Simulation summary

r2SCAN-D4/SMD//B3LYP-D4 predicts that the aqueous oxidation of the Si-As bond of Si(OH)3-AsH2 (a cluster model of arsenic-doped silicon) by peracetic acid (3 further explicit waters, etchant at 1 mol/L, a second alternative to the lowest path found, multistep oxidation) (remark: this method missed its lab check) has a ΔG‡ at 25 °C (maximum rise in G from the reactants or any prior minimum) of 56.1 kJ/mol. r2SCAN-D4/SMD//B3LYP-D4 predicts that the combined attack of HF and H3O⁺ on an Al(OH)F(H2O)-OAl(OH)2(H2O) cluster representing Al2O3 with Al–O bond rupture in aqueous medium (3 further explicit waters, etchant at 1 mol/L, its parts already together, a path on which the metal first binds the new group) (remark: this method missed its lab check; the metal has fewer neighbors than in many solids, so may react far more easily than its film; the metal may hold too few waters; ωB97M-V's barriers on metals are below measured ones; forms with a further bridge, which can be much lower, were left out) has a ΔG‡ at 25 °C (maximum rise in G from the reactants or any prior minimum) of 36.1 kJ/mol and a common logarithm of the transition-state theory (TST) rate per bond per second with 1 molar pre-associated etchant at 25 °C of 6.5. ωB97M-V/SMD//B3LYP-D4 gives Si–Ge bond scission in aqueous Si(GeH3)3-GeH3, a molecular model of SiGe, by H2O with the aid of NH3 (3 further explicit waters, etchant at 1 mol/L, associative path) (remark: this method missed its lab check; ωB97M-V's barriers for Ge and SiGe are far above those from measured etch rates) a ΔG‡ at 25 °C (maximum rise in G from the reactants or any prior minimum) of 90.7 kJ/mol, a log₁₀(k_TST/s⁻¹) per bond (25 °C, [etchant] = 1 M) of -3.1 and a log10 of the bimolecular Eyring rate constant per bond (L mol⁻¹ s⁻¹, 25 °C, dilute limit) of -3.1. LC-ωPBE-D3(BJ)/SMD//B3LYP-D4 gives cleavage of the Si–O bond in Si(CH3)2(OH)-OSiH3, a molecular model of low-k organosilicate glass, by aqueous H3PO4 + H3O⁺ (3 further explicit waters, etchant at 1 mol/L, its parts already together, direct path with no adduct) (remark: this method missed its lab check) a ΔG‡ at 25 °C (maximum rise in G from the reactants or any prior minimum) of 85.1 kJ/mol and a common logarithm of the transition-state theory (TST) rate per bond per second with 1 molar pre-associated etchant at 25 °C of -2.1. LC-ωPBE-D3(BJ)/SMD//B3LYP-D4 gives the aqueous reaction in which a water molecule cleaves the B-O bond of B(OH)2-OSi(OH)3 (model cluster for borosilicate glass) (4 further explicit waters, in pure water, associative path) (remark: this method missed its lab check) a ΔG‡ at 25 °C (maximum rise in G from the reactants or any prior minimum) of 52.1 kJ/mol and a decadic logarithm of the Eyring–Polanyi rate per bond in s⁻¹ at 25 °C in neat water of 3.7. r2SCAN-D4/SMD//B3LYP-D4 gives the aqueous cleavage of the Ge-Si bond of Ge(SiH3)(OH)2-SiH3 (a cluster model of SiGe) by HF (6 further explicit waters, etchant at 1 mol/L, an alternative to the lowest path found, direct path with no adduct) (remark: this method missed its lab check; ωB97M-V's barriers for Ge and SiGe are far above those from measured etch rates) a ΔG‡ at 25 °C (maximum rise in G from the reactants or any prior minimum) of 141.7 kJ/mol. ωB97M-V/C-PCM//B3LYP-D4 gives HF-mediated Si–Ge bond scission in the SiGe model cluster Si(GeH3)(OH)2-GeH3 in water (no further explicit waters, etchant at 1 mol/L, direct path with no adduct) (remark: this method missed its lab check; ωB97M-V's barriers for Ge and SiGe are far above those from measured etch rates) a ΔG‡ at 25 °C (maximum rise in G from the reactants or any prior minimum) of 164.1 kJ/mol and a log₁₀(k_TST/s⁻¹) per bond (25 °C, [etchant] = 1 M) of -16.0. ωB97M-V/C-PCM//B3LYP-D4 predicts that the cleavage of the Si–Br bond in the Si(SiH3)3–Br cluster model of halogen-etched silicon by OH⁻ in aqueous solution (6 further explicit waters, etchant at 1 mol/L, an alternative to the lowest path found, associative path) (remark: this method missed its lab check; rough, as a constrained structure stands in for a saddle) has a ΔG‡ at 25 °C (maximum rise in G from the reactants or any prior minimum) of 38.2 kJ/mol. LC-ωPBE-D3(BJ)/SMD//B3LYP-D4 gives the Si–C bond-breaking reaction of SiF3-CH2CH2SiH3 (a cluster modeling SiC or SiCO) with OH⁻ in water (3 further explicit waters, etchant at 1 mol/L, an alternative to the lowest path found, associative path) (remark: this method missed its lab check; rough, as a constrained structure stands in for a saddle) a ΔG‡ at 25 °C (maximum rise in G from the reactants or any prior minimum) of 147.6 kJ/mol. LC-ωPBE-D3(BJ)/SMD//B3LYP-D4 predicts that the wet-etch step in which acid hydrolysis with H3O⁺(aq) breaks the B-O bond of B(OH)2-OSi(OH)3 (model cluster for borosilicate glass) (4 further explicit waters, etchant at 1 mol/L, associative path) (remark: this method missed its lab check; probably too high, as the hydronium must stay beside the bond) has a ΔG‡ at 25 °C (maximum rise in G from the reactants or any prior minimum) of 65.8 kJ/mol and a log₁₀(k_TST/s⁻¹) per bond (25 °C, [etchant] = 1 M) of 1.3. ωB97M-V/SMD//B3LYP-D4 predicts that the aqueous cleavage of the Si-O bond of Si(OH)3-OCH3 (a cluster model of deposited SiO2) by water (helped by H3PO4) (3 further explicit waters, etchant at 1 mol/L, associative path) (remark: this method missed its lab check) has a ΔG‡ at 25 °C (maximum rise in G from the reactants or any prior minimum) of 69.4 kJ/mol, a log₁₀(k_TST/s⁻¹) per bond (25 °C, [etchant] = 1 M) of 0.6 and a log10 of the bimolecular Eyring rate constant per bond (L mol⁻¹ s⁻¹, 25 °C, dilute limit) of 0.6. ωB97M-V/C-PCM//B3LYP-D4 predicts that hydrolysis of the Ge-O bond of GeF3-OSi(OH)3 under acidic conditions with H3O⁺ in aqueous solution (cluster model of a silicate of Ge) (3 further explicit waters, etchant at 1 mol/L, associative path) (remark: this method missed its lab check) has a ΔG‡ at 25 °C (maximum rise in G from the reactants or any prior minimum) of 51.1 kJ/mol and a log₁₀(k_TST/s⁻¹) per bond (25 °C, [etchant] = 1 M) of 3.8.